PET-OMat-S (machine-learned potential) gives IrNiSi (space group No. 129) an elastic constant C$_{44}$ of 86.65 GPa, a Poisson's ratio (Hill) of 0.348, a polycrystalline longitudinal sound velocity of 5.092 km/s, a shear sound speed (polycrystalline) of 2.456 km/s and a θ$_{D}$^el of 353.3 K.
DFT (PBEsol) gives zinc-blende AlN (shear strain of +1.5% between the [110] and [001] directions) a harmonic mean of the directional hole effective masses of 0.653 mₑ, a strain energy per atom of 1.329 meV/atom and a shearing stress of 2.705 GPa.
PBEsol+DMFT predicts that Zr$_{10}$CrW (space group No. 2) (-1.6% isotropic strain within the (001) plane) has a highest long-lived on-site d-electron moment in the paramagnetic (PM) phase of 0.850 Bohr magnetons, a largest instantaneous d-shell moment m$_{inst}$ of 2.143 Bohr magnetons and a mass enhancement m*/m of 1.109.
HSE06+D3 predicts that CBrN (space group No. 107) (at 4 GPa) has a computed bandgap energy of 5.37 eV.
SCAN+rVV10 predicts that BaCrF$_{6}$ (space group No. 225) (fixed SrCrF$_{6}$ cell) has an electronic density of states near the Fermi level (within about 0.2 eV) of 0.964 states/eV per atom, a spin polarization ratio near the Fermi energy of 100 % and a maximum atom-resolved spin moment of 1.950 Bohr magnetons.
EAM (force field) gives PtNiCu$_{2}$Al$_{6}$ (space group No. 156) a lowest optical phonon frequency at Γ (imaginary shown as negative) of 39.82 1/cm.
DFT (PBEsol) predicts that NaAlSe$_{2}$ (space group No. 164) has an elastic constant C$_{13}$ of 19.81 GPa, an elastic constant C$_{33}$ of 88.97 GPa, an elastic constant C$_{44}$ of 23.61 GPa, a Poisson's ratio (Hill) of 0.247, a polycrystalline longitudinal sound velocity of 4.721 km/s and a shear sound speed (polycrystalline) of 2.735 km/s.
DFT (r2SCAN) predicts that YV2Ru3 (space group P4/mmm) has a volume of 15.5 Å³ per atom.